| crystal | case | functional | remark | surface energy per unit area (mean of both faces, relative to the crystal and free NH3 at 0 K) [J/m^2] | energy with respect to the bulk monoclinic (P21/c) phase and isolated NH3 at 0 K [meV per cation] | binding energy per adsorbed NH3 relative to the pristine film (negative for favorable binding) [eV] |
|---|---|---|---|---|---|---|
| m-Hf0.5Zr0.5O2 (010) slab in vacuum (P21/c, 6 cation layers) | 1 NH3 adsorbed on each side of the slab per 27 Å² cell, alternating Hf and Zr cation planes | PBEsol on r²SCAN+rVV10 geometries | not checked against measurements | 0.92 | 253.9 | -0.791 |